DFT results

amorphous HfO2 with 6.7 OH per nm², reaction O-H* + Ru(tmm)(CO)3 → O-Ru(CO)3(tmm·H)* (Ru(tmm)(CO)3 = tricarbonyl(trimethylenemethane)ruthenium) at a full inhibitor layer of bis(dimethylamino)dimethylsilane (bound by SiMe2(NMe2)2 + H* → SiC4H12N* + C2H7N; 1.7 per nm²), 1.19 nm² cell, gas at 10 Pa by transition-state theory on optB88-vdW//r2SCAN+rVV10 (remark: not checked against measurements; one patch of a glass that a learned potential made; with estimated vibrations) -> lg(k/s⁻¹) for the reaction starting from the adsorbed state, 250 °C -8.3
melt-quenched amorphous InGaZnO4 (quench rate 3 K/ps), In atom (bonded to 5 O; to 4 O without the defect; 3.47 Å from the defect) at an O vacancy (charge 0; the missing O was bonded to 3 Ga; nearest metals Ga at 1.7 Å, Ga at 1.9 Å, Ga at 2.4 Å, Ga at 2.8 Å and Zn at 3.3 Å) by r²SCAN (remark: not checked against measurements; a learned potential made the glass; with the core hole its sign may differ) -> initial-state In 1s core-level binding energy shift relative to the In average in the defect-free film 0.21 eV, In 1s binding energy shift in the initial-state approximation, relative to the same atom without the defect -0.46 eV
formation of Ga(CH3CH)(C2H5)2 and H2 from Ga(C2H5)3 and a free H atom via gas-phase abstraction by PW6B95-D3(BJ)//ωB97X-D3(BJ) -> ΔrH(298 K) -44.2 kJ/mol
IrO2 (iridium dioxide) (space group P4_2/mnm, tetragonal), vacancy-assisted W migration, occupying the Ir lattice site, associated with a missing Ir atom by RPBE on r2SCAN geometries (remark: not checked against measurements) -> solute–vacancy binding energy (positive = attractive) 1.94 eV
pristine Ir(111), surface Ir atom (bonded to 9 Ir, and to F of the adsorbate; level with the adsorbate-free surface's top heavy atom; one of 3 alike) beside the adsorbed product of the step MoF6 → MoF5* + F*, adsorbed at an areal density of 0.98/nm² by r2SCAN+rVV10 (remark: the product may have lower forms) -> min. Ir-Ir bond distance 2.67 angstrom, maximum Ir–Ir bond length 2.74 angstrom, surface–adsorbate Ir–F bond length 2.10 angstrom
BN (boron nitride) (space group F-43m, cubic), (110) antiphase boundary, slid off the ideal structure parallel to the fault plane, biaxially compressed by 2% in that plane by HSE06 on r2SCAN geometries (remark: not checked against measurements) -> fault energy per unit area 6469 mJ/m²
SiH2Cl2 on Ni/Si-terminated NiSi(111) with preadsorbed acac (1.9 nm⁻²), 1.54 nm² cell, acac: acetylacetonate by optB88-vdW//rev-vdW-DF2 (remark: the same calculation in rev-vdW-DF2 missed its lab check on clean surfaces; the clean surface's cell may differ in width; it binds differently on the clean surface) -> change in adsorption energy relative to the clean surface (positive = weaker binding) 0.01 eV
amorphous oxide with a metal composition of In:Ga:Zn = 2:1:3, O atom (bonded to 2 In and 2 Zn at 1.98 to 2.21 Å), pristine, quenched model 1 by r2SCAN with semicore states (remark: such values missed their lab check; a learned potential made the glass) -> nuclear quadrupole coupling constant C_Q of ¹⁷O 2.15 MHz
α-cristobalite SiO2(101) with 4.9 single silanols per nm², C atom (in a molecule with no bond to the surface; bonded to 3 H and C; one of 2 alike) of intact adsorbed Hf(MeCp)2Me(OMe), coverage 0.61 per nm² by r2SCAN+rVV10 -> C–H bond length 1.09 angstrom, C-C bond distance 1.49 angstrom, Δz above the uppermost heavy atom of the adsorbate-free surface 1.5 angstrom
TiN (100), bare, inhibitor layer of hexanethiol (bound by HexSH → C6H13S* + ½ H2), surface cell area 1.78 nm² by rev-vdW-DF2//r2SCAN+rVV10 (remark: r2SCAN+rVV10 missed its lab check on layers' densities and losses) -> maximum coverage before sites run out or added molecules gain over 0.9 eV less than the first 5.6 molecules per nm²
rutile TiO2 with 2 Lu for Ti and 1 O vacancy in 12 formula units, lowest arrangement found, stress-free, space group Pm, the ideal rutile cell's axes a ≤ b by LDA (remark: not checked against measurements; the rutile cell can't hold a distortion that may lower it; undoped rutile TiO2 comes out much too soft; includes local shifts around the defects) -> average Ti polar off-centering along a 0.037 angstrom, avg. Ti polar shift ∥ b 0.037 angstrom, avg. Ti polar shift ∥ c 0.011 angstrom
SiHCH3* dissociation to CH3* and SiH* on the silicon-terminated hexagonal MoSi2(10-11) surface by optB88-vdW//rev-vdW-DF2 (remark: the same calculation in rev-vdW-DF2 missed its lab check) -> energy barrier for the surface reaction from the adsorbed initial state 1.05 eV
amorphous oxide with a metal composition of In:Ga:Zn = 1:4:1, O atom (bonded to 4 Ga; 2.88 Å from the defect) at an O vacancy holding one H (charge -1; as H on metal; the missing O was bonded to 3 Ga; nearest metals Ga at 1.8 Å, Ga at 2.2 Å, Ga at 2.4 Å, Ga at 2.8 Å and Zn at 3.2 Å) by r²SCAN (remark: such values missed their lab check; a learned potential made the glass; it may ionize in a larger cell; metals trap two of the electrons, and in HSE06 such forms are almost never as stable as charge +1) -> nuclear quadrupole coupling constant C_Q of ¹⁷O 2.64 MHz, quadrupolar asymmetry parameter ηQ 0.84
non-crystalline SiOₓ of composition x = 1.5 (Si44O66 cell), reaction Si-Si + H2O → Si-OH + H-Si of one molecule with one Si-Si bond, at one 2.41 Å bond picked for a low transition state, with the attacked Si bonded to 2 O and 2 Si, and the leaving Si to 4 Si at angles of 97°, 118° and 121° to the bond, with the molecule beside it, before it reacts by r2SCAN+rVV10 (remark: the glass is a bond-switching model) -> Bader charge on the attacked Si atom 1.88 e, QTAIM charge of the leaving Si atom 0.29 e, atoms-in-molecules (AIM) net charge of the molecule's oxygen -1.28 e, Bader charge of the transferred hydrogen 0.64 e
amorphous oxide with a metal composition of In:Ga:Zn = 2:1:1, O atom (neighbours Ga at 1.92 Å (which has 5 O), In at 2.02 Å (5 O), In at 2.03 Å (6 O); 3.75 Å from the defect) at an O vacancy (charge 0; the missing O was bonded to 2 In, 1 Ga and 1 Zn; nearest metals Zn at 1.4 Å, In at 2.3 Å, In at 2.4 Å, Ga at 2.4 Å and Zn at 3.5 Å) by r²SCAN (remark: not checked against measurements; a learned potential made the glass; it may ionize in a larger cell; with the core hole its sign may differ) -> initial-state O 1s core-level binding energy shift relative to the O average in the defect-free film -0.55 eV, O 1s binding energy shift in the initial-state approximation, relative to the same atom without the defect -0.55 eV
amorphous oxide with a metal composition of In:Ga:Zn = 5:1:6, In atom (bonded to 6 O; 2.66 Å from the defect) at interstitial H (charge +1; as a hydroxyl; nearest metals Zn at 2.2 Å, Zn at 2.5 Å, In at 2.6 Å, In at 2.7 Å and Ga at 2.9 Å) by r²SCAN (remark: not checked against measurements; a learned potential made the glass; without the cell's charged background, about 0.2 eV higher per unit of positive charge; with the core hole its sign may differ) -> initial-state In 1s core-level binding energy shift relative to the In average in the defect-free film -0.25 eV, In 1s binding energy shift in the initial-state approximation, relative to the same atom without the defect 0.34 eV